{"formula": "C14H4N2O8Zn2", "sg": "P4_2/mnm", "xc": "r²SCAN+rVV10", "electron effective mass in the ab plane [mₑ]": 28}
{"formula": "Rb2Zn3PuF12", "sg": "R-3m", "xc": "DFT-r2SCAN", "basal-plane hole effective mass [mₑ]": 1.1}
{"formula": "V12NiPt3", "sg": "Pmmm", "xc": "DFT-r2SCAN", "per-atom electron population of the occupied V(3d) states": 4.0, "occupied V 3d band center relative to the Fermi level [eV]": -1.82, "per-atom electron population of the occupied Ni(3d) states": 8.7, "occupied Ni 3d band center relative to the Fermi level [eV]": -2.57, "per-atom electron population of the occupied Pt(5d) states": 8.7, "occupied Pt 5d band center relative to the Fermi level [eV]": -4.92}
{"formula": "La3SiN4F", "sg": "Pnma", "xc": "DFT-r2SCAN", "second-order elastic constant C11 [GPa]": 233, "second-order elastic constant C12 [GPa]": 102, "second-order elastic constant C13 [GPa]": 81.1, "second-order elastic constant C22 [GPa]": 253, "second-order elastic constant C23 [GPa]": 113, "second-order elastic constant C33 [GPa]": 174}
{"formula": "Te4O9", "sg": "R-3", "xc": "r²SCAN+rVV10", "average partial charge on tellurium by Bader partitioning [e]": 2.75, "average partial charge on oxygen by Bader partitioning [e]": -1.22}
{"formula": "Ca2PtIrN2", "sg": "Pmmm", "xc": "DFT-r2SCAN", "remark": "metallic, and in good metals electrons carry most of the heat", "Pugh's ratio B/G": 2.18, "speed of sound (longitudinal) [km/s]": 4.91, "sound velocity vT (shear mode) [km/s]": 2.62, "average acoustic velocity [km/s]": 2.93, "ΘD [K]": 341, "glass limit of κ_lat [W/mK]": 0.86}
{"formula": "Na4MgGe2S6", "sg": "C2", "xc": "DFT-r2SCAN", "average partial charge on sodium by Bader partitioning [e]": 0.87, "average partial charge on magnesium by Bader partitioning [e]": 1.71, "average partial charge on germanium by Bader partitioning [e]": 1.08, "average partial charge on sulfur by Bader partitioning [e]": -1.22}
{"formula": "Cs2NaPu3O12", "sg": "R-3m", "xc": "r²SCAN+U", "saturation magnetization [T]": 0.036}
{"formula": "Cu2AsTeSe2", "sg": "Cmc21", "xc": "DFT-r2SCAN", "distance between the nearest copper and selenium atoms [Å]": 2.38, "distance between the nearest arsenic and selenium atoms [Å]": 2.47, "distance between the nearest copper and tellurium atoms [Å]": 2.55}
{"formula": "Hf2TiAl3", "sg": "P63/mmc", "xc": "DFT-r2SCAN", "volume per atom [Å³/atom]": 17.9}
{"formula": "CrO(AsO4)", "sg": "P2_1/c", "xc": "r²SCAN+U+rVV10", "⟨V_Bader⟩(Cr) [Å3]": 6.5, "⟨V_Bader⟩(As) [Å3]": 7.5, "⟨V_Bader⟩(O) [Å3]": 12.8}
{"formula": "BaTm2ZnO5", "sg": "Pnma", "xc": "DFT-r2SCAN", "size of the Zn NMR quadrupolar coupling CQ [MHz]": 14.7, "frequency of the uppermost Zn NQR line [MHz]": 4.41}
{"formula": "Au3In2Sn2", "sg": "C2/m", "xc": "DFT-r2SCAN", "width of the hyperbolic frequency range [eV]": 0.00, "mean interband ε″ (800–2500 nm)": 50}
{"formula": "Hf4Rh5In", "sg": "P4/mmm", "xc": "DFT-r2SCAN", "volume per atom [Å³/atom]": 17.1}
{"formula": "YCuSnS3", "sg": "Ama2", "xc": "DFT-r2SCAN", "energy separation ΔE to the next valence band [eV]": 0.01}
{"formula": "Ca4La2Bi3O2", "sg": "I4/mmm", "xc": "r²SCAN+rVV10", "calculated band-gap energy (incl. SOC) [eV]": 0.00}
{"formula": "VBO4", "sg": "P-1", "xc": "DFT-r2SCAN", "distance between the nearest boron and oxygen atoms [Å]": 1.44, "distance between the nearest vanadium and oxygen atoms [Å]": 1.69}
{"formula": "SrYAgSe3", "sg": "Cmcm", "xc": "r²SCAN+rVV10", "calculated minimum direct band gap [eV]": 1.95}
{"formula": "Au3In2Bi", "sg": "Cmcm", "xc": "DFT-r2SCAN", "average partial charge on gold by Bader partitioning [e]": -0.65, "average partial charge on indium by Bader partitioning [e]": 0.74, "average partial charge on bismuth by Bader partitioning [e]": 0.48}
{"formula": "Au4GaSn", "sg": "Cmc2_1", "xc": "DFT-r2SCAN", "gallium electric field gradient (Vzz) [×10²¹ V/m²]": -3.50, "η of the EFG at Ga": 0.47, "size of the Ga NMR quadrupolar coupling CQ [MHz]": 14.5, "frequency of the uppermost Ga NQR line [MHz]": 7.49, "tin electric field gradient (Vzz) [×10²¹ V/m²]": -8.16, "η of the EFG at Sn": 0.31}
{"formula": "Pd2Cu2Ag3", "sg": "Cmmm", "xc": "DFT-r2SCAN", "imaginary part of the interband dielectric function at 3 eV": 8.6, "imaginary part of the interband dielectric function at 5 eV": 4.2}
{"formula": "HoCuGe", "sg": "P63/mmc", "xc": "DFT-r2SCAN", "DOS at EF [per eV per atom]": 0.27}
{"formula": "C18H26N2O14S2", "sg": "P-1", "xc": "r²SCAN+rVV10 shifted to the HSE06 gap", "long-wavelength index of refraction": 1.71, "high-frequency dielectric constant": 2.91, "refractive index at 589 nm": 1.74, "long-wavelength birefringence": 0.278, "birefringence at 589 nm": 0.317, "V-number": 25}
{"formula": "Rb3Sn2Br4Cl3", "sg": "Imm2", "xc": "r²SCAN+rVV10", "CBM effective mass [mₑ]": 0.42}
{"formula": "BaPdCu2Ga4", "sg": "R-3m", "xc": "DFT-r2SCAN", "CIE 1976 lightness": 78, "redness (a*)": -1, "CIE b*": 8, "C*ab": 8}
{"formula": "Sc2Pt4AlGe", "sg": "Amm2", "xc": "DFT-r2SCAN", "DOS(EF) (with SOC) [per eV per atom]": 0.28}
{"formula": "Au2AgGe", "sg": "P4/mmm", "xc": "DFT-r2SCAN", "unscreened Drude plasma energy [eV]": 6.71, "lowest principal unscreened plasma frequency [eV]": 6.59, "plasmonic FOM (−Re ε/Im ε) at 633 nm": 0.42, "percentage of solar radiation absorbed by an opaque slab [%]": 31, "light transmittance τv of a 10 nm layer [%]": 20, "width of the hyperbolic frequency range [eV]": 0.00}
{"formula": "Sr2Au2In3", "sg": "C2/m", "xc": "DFT-r2SCAN", "unscreened Drude plasma energy [eV]": 4.44, "lowest principal unscreened plasma frequency [eV]": 3.33, "lowest bulk plasmon energy [eV]": 10.56, "plasmonic FOM (−Re ε/Im ε) at 633 nm": 0.64, "percentage of solar radiation absorbed by an opaque slab [%]": 33, "light transmittance τv of a 10 nm layer [%]": 29}
{"formula": "Ta3SiC", "sg": "Cmcm", "xc": "DFT-r2SCAN", "second-order elastic constant C44 [GPa]": 130, "second-order elastic constant C55 [GPa]": 158, "second-order elastic constant C66 [GPa]": 178}
{"formula": "LaAu3Si", "sg": "I4mm", "xc": "DFT-r2SCAN", "distance between the nearest gold and silicon atoms [Å]": 2.38, "distance between the nearest lanthanum and gold atoms [Å]": 3.33}
{"formula": "RbMgMoF6", "sg": "Imma", "xc": "r²SCAN+U", "net magnetization [μ_B/atom]": 0.33}
{"formula": "CrRe2O8", "sg": "C2/m", "xc": "r²SCAN+U+rVV10", "formation energy relative to the convex hull [meV per atom]": 70, "theoretical density [g/cc]": 6.23, "formation energy with SOC [eV/atom]": -1.817}